Calculated properties

Within DFT-r2SCAN, Ti4WGa3 (I4/mmm) is found to have a plasma frequency of 2.42 eV, a rms Fermi velocity of 2.44 ×10⁵ m/s, a resistivity times mean free path of 21.5 ×10⁻¹⁶ Ω m², a lowest plasma frequency of 2.28 eV, a highest plasma frequency of 2.49 eV and a resistivity times mean free path along best axis of 20.1 ×10⁻¹⁶ Ω m². Within r2SCAN+U, Ca2MnVO7 (Cm) is found to have a bulk modulus of 79 GPa. HgSn2As2 (R-3m) was studied in r2SCAN+rVV10, where its states at the Fermi level equals 0.29 per eV per atom. tetragonal Rh₂CoGa (P4/mmm, no. 123) was studied in DFT-r2SCAN, where its width of hyperbolic range equals 0.00 eV and its mean interband ε2 from 800 to 2500 nm equals 31. Within r2SCAN shifted to the HSE06 gap, monoclinic Ba₂NpO₅ (C2/c, no. 15) is found to have a refractive index at 589 nm (along c) of 1.93, a refractive index at 589 nm (along b) of 1.98 and a refractive index at 589 nm (perpendicular to the bc plane) of 2.01. rhombohedral MgV(CO₃)₂ (R-3, no. 148) was studied in r2SCAN+U, where its quadrupole coupling size (O) equals 7.66 MHz and its highest NQR line (O) equals 2.07 MHz. orthorhombic ScAuAl (Pnma, no. 62) was studied in DFT-r2SCAN, where its reflectance (450 nm) equals 45 %, its reflectance (550 nm) equals 50 %, its reflectance (633 nm) equals 52 % and its reflectance (650 nm) equals 52 %. Within DFT-r2SCAN, orthorhombic Pb₂ScInS₅ (Cmc2₁, no. 36) is found to have an energy above hull of 18 meV/atom, a cohesive energy of 4.09 eV/atom, a density of 5.59 g/cm³ and a formation energy with spin-orbit coupling of -1.051 eV/atom.